{"compound": "Ir(111) (clean surface)", "system": "I atom (bonded to 3 Ir of the surface; one of 2 alike) of reacted SiH2I2 (split into SiH (on Ir), H (on Ir) and 2 × I (on Ir)), 0.98 nm⁻² coverage", "method": "RPBE ΔSCF on r²SCAN+rVV10 geometries", "remark": "not checked against measurements; other products may be lower", "ΔEB(I 3d5/2) relative to Si-bonded I in SiH2I2 gas with the surface's pre-adsorption work function added [eV]": -1.32}
{"compound": "Ru(0001) (clean surface)", "system": "I atom (in I3Ti; bonded to Ti, and to 3 Ru of the surface; one of 3 alike) of reacted TiI4 (split into I3Ti (on Ru) and I (on Ru)), 0.99 nm⁻² coverage", "method": "PBEsol ΔSCF on r²SCAN+rVV10 geometries", "remark": "not checked against measurements; other products may be lower", "core-level I 3d5/2 binding-energy shift (relative to I bonded to Ti in gaseous titanium tetraiodide, after adding the adsorbate-free surface's work function) [eV]": -0.67}
{"compound": "hydroxylated α-Al2O3(0001) slab carrying 15.3 bridging OH groups per square nanometer of surface", "system": "I atom (no bond to the surface; accepting 3 H bonds from O) of reacted HI (split into I (with no bond to the surface) and H (on O)), 0.73 nm⁻² coverage", "method": "HSE06 ΔSCF on r²SCAN+rVV10 geometries", "remark": "not checked against measurements; other products may be lower", "I 3d5/2 BE shift (reference: I attached to H in HI vapor) [eV]": -4.95}
{"compound": "structurally distorted (100)-oriented cubic TaN with a bare surface", "system": "I atom (bonded to Ta of the surface) of reacted SiH2I2 (split into H2ISi (on Ta) and I (on Ta)), 0.65 nm⁻² coverage", "method": "r²SCAN ΔSCF on r²SCAN+rVV10 geometries", "remark": "not checked against measurements; the thin slab distorts; the surface is metastable, as it has a lower form; the slab is probably too thin, so it may be 0.4 eV off; other products may be lower", "ΔEB(I 3d5/2) relative to Si-bonded I in SiH2I2 gas with the surface's pre-adsorption work function added [eV]": -3.84, "I 3d5/2 initial-state shift vs. Si-bound I in SiH2I2(g), adsorbate-free surface work function added [eV]": -1.56, "I 3d5/2 core-level shift minus its initial-state part, both relative to I bonded to Si in gas-phase SiH2I2 and with the adsorbate-free surface work function added [eV]": -2.28}
{"compound": "pristine (010) facet of Pnma NiSi (smallest lattice constant b)", "system": "I atom (in I2Si; bonded to Si, and to Ni of the surface; one of 2 alike) of reacted SiI4 (split into I2Si (on Ni and Si) and 2 × I (on Ni and Si)), 0.89 nm⁻² coverage", "method": "RPBE ΔSCF on r²SCAN+rVV10 geometries", "remark": "not checked against measurements; the thin slab distorts; the surface is metastable, as it has a lower form; other products may be lower", "ΔEB(I 3d5/2) relative to Si-bonded I in SiI4 gas with the surface's pre-adsorption work function added [eV]": -2.21}
{"compound": "bare Mo(110)", "system": "I atom (bonded to Hf, and to Mo of the surface) of intact adsorbed HfI4, coverage 0.89 per nm²", "method": "PBEsol ΔSCF on r²SCAN+rVV10 geometries", "remark": "not checked against measurements; partly dissociated, with a bond stretched by over 18%", "ΔEB(I 3d5/2) relative to Hf-bonded I in HfI4 gas with the surface's pre-adsorption work function added [eV]": -1.58}
{"compound": "clean Si(100)-p(2×2) surface with asymmetric dimers", "system": "I atom (bonded to Si of the surface; one of 2 alike) of reacted SiI4 (split into I2Si (on Si) and 2 × I (on Si)), 0.85 nm⁻² coverage", "method": "r²SCAN ΔSCF on r²SCAN+rVV10 geometries", "remark": "not checked against measurements; other products may be lower", "I 3d5/2 BE shift (reference: I attached to Si in SiI4 vapor) [eV]": -2.03, "initial-state term of ΔEB(I 3d5/2) relative to I attached to Si in SiI4 gas [eV]": -0.26, "final-state relaxation contribution to the I 3d5/2 chemical shift from iodine bonded to silicon in the free SiI4 molecule [eV]": -1.77}
{"compound": "RuAl(110) (clean surface)", "system": "I atom (bonded to 2 Ru of the surface; one of 3 alike) of reacted SiI4 (split into ISi (on Ru) and 3 × I (on Ru)), 1.00 nm⁻² coverage", "method": "r²SCAN ΔSCF on r²SCAN+rVV10 geometries", "remark": "not checked against measurements; other products may be lower", "ΔEB(I 3d5/2) relative to Si-bonded I in SiI4 gas with the surface's pre-adsorption work function added [eV]": -2.17, "I 3d5/2 initial-state shift vs. Si-bound I in SiI4(g), adsorbate-free surface work function added [eV]": 0.53, "I 3d5/2 core-level shift minus its initial-state part, both relative to I bonded to Si in gas-phase SiI4 and with the adsorbate-free surface work function added [eV]": -2.70}
{"compound": "Cu(111) (clean surface)", "system": "I atom (bonded to 3 Cu of the surface) of reacted SiH2I2 (split into H2ISi (on Cu) and I (on Cu)), 1.14 nm⁻² coverage", "method": "RPBE ΔSCF on r²SCAN+rVV10 geometries", "remark": "not checked against measurements; other products may be lower", "ΔEB(I 3d5/2) relative to Si-bonded I in SiH2I2 gas with the surface's pre-adsorption work function added [eV]": -2.52}
{"compound": "amorphous HfO2 with 6.7 OH per nm²", "system": "I atom (bonded to C, and to Hf of the surface) of intact adsorbed EtI, coverage 0.84 per nm²", "method": "PBEsol ΔSCF on r²SCAN+rVV10 geometries", "remark": "not checked against measurements; one small patch, and a learned potential made the glass", "core-level I 3d5/2 binding-energy shift (relative to I bonded to C in gaseous EtI) [eV]": -1.05}
{"compound": "clean Si0.5Ge0.5(100)-p(2×2) with buckled dimers", "system": "I atom (in H2ISi; bonded to Si, and to Si of the surface) of reacted SiH2I2 (split into H2ISi (on Ge and Si) and I (on Si)), 0.82 nm⁻² coverage", "method": "HSE06 ΔSCF on r²SCAN+rVV10 geometries", "remark": "not checked against measurements; one random arrangement of the alloy; other products may be lower", "I 3d5/2 BE shift (reference: I attached to Si in SiH2I2 vapor) [eV]": -0.98}
{"compound": "bare TiN(100)", "system": "I atom (bonded to C, and to Ti of the surface) of intact adsorbed EtI, coverage 0.86 per nm²", "method": "RPBE ΔSCF on r²SCAN+rVV10 geometries", "remark": "not checked against measurements", "core-level I 3d5/2 binding-energy shift (relative to I bonded to C in gaseous EtI, after adding the adsorbate-free surface's work function) [eV]": -3.00}
{"compound": "W(110) (clean surface)", "system": "I atom (bonded to 3 W of the surface) of reacted EtI (split into C2H5 (on W) and I (on W)), 0.88 nm⁻² coverage", "method": "PBEsol ΔSCF on r²SCAN+rVV10 geometries", "remark": "not checked against measurements; other products may be lower", "core-level I 3d5/2 binding-energy shift (relative to I bonded to C in gaseous EtI, after adding the adsorbate-free surface's work function) [eV]": -1.22}
{"compound": "amorphous Si3N4 with areal densities of 4.3 × 10¹⁴ NH2/cm² and 4.3 × 10¹⁴ NH/cm²", "system": "I atom (in HfI3; bonded to Hf; one of 3 alike) of reacted HfI4 (split into HfI3 (on N) and I (on Si)), 0.86 nm⁻² coverage", "method": "HSE06 ΔSCF on r²SCAN+rVV10 geometries", "remark": "not checked against measurements; one small patch, and a learned potential made the glass; the surface is metastable, as it has a lower form; other products may be lower", "I 3d5/2 BE shift (reference: I attached to Hf in HfI4 vapor) [eV]": -3.89}
{"compound": "CoSi2(111) without adsorbates, its outer trilayer consisting of one Co plane between two Si planes", "system": "I atom (bonded to Si) of intact adsorbed SiH2I2, 0.91 nm⁻² coverage", "method": "RPBE ΔSCF on r²SCAN+rVV10 geometries", "remark": "not checked against measurements; at best metastable, as a reacted form is lower", "ΔEB(I 3d5/2) relative to Si-bonded I in SiH2I2 gas with the surface's pre-adsorption work function added [eV]": -1.17}
{"compound": "a-SiO2 (4.1 Si-CH3/nm²)", "system": "I atom (bonded to Hf; one of 4 alike) of intact adsorbed HfI4, 0.69 nm⁻² coverage", "method": "HSE06 ΔSCF on r²SCAN+rVV10 geometries", "remark": "not checked against measurements; one small patch, and a learned potential made the glass; at best metastable, as a reacted form is lower", "I 3d5/2 BE shift (reference: I attached to Hf in HfI4 vapor) [eV]": -2.52}
{"compound": "amorphous InGaZnO4 surface with OH at an areal density of 6.9 nm⁻²", "system": "I atom (bonded to Si; accepting 2 H bonds from O) of intact adsorbed SiH2I2, 0.86 nm⁻² coverage", "method": "HSE06 ΔSCF on r²SCAN+rVV10 geometries", "remark": "not checked against measurements; one small patch, and a learned potential made the glass; the surface is metastable, as it has a lower form; at best metastable, as a reacted form is lower", "I 3d5/2 BE shift (reference: I attached to Si in SiH2I2 vapor) [eV]": -2.49}
{"compound": "NiAl(110) (clean surface)", "system": "I atom (in I3Ti; bonded to Ti, and to Ni of the surface) of reacted TiI4 (split into I3Ti (on Ni) and I (on Al and Ni)), 1.08 nm⁻² coverage", "method": "r²SCAN ΔSCF on r²SCAN+rVV10 geometries", "remark": "not checked against measurements; other products may be lower", "core-level I 3d5/2 binding-energy shift (relative to I bonded to Ti in gaseous titanium tetraiodide, after adding the adsorbate-free surface's work function) [eV]": -1.56, "initial-state part of the I 3d5/2 shift (relative to I bonded to Ti in gaseous titanium tetraiodide, after adding the adsorbate-free surface's work function) [eV]": 0.64, "final-state (screening) part of the I 3d5/2 shift (relative to I bonded to Ti in gaseous titanium tetraiodide, after adding the adsorbate-free surface's work function) [eV]": -2.20}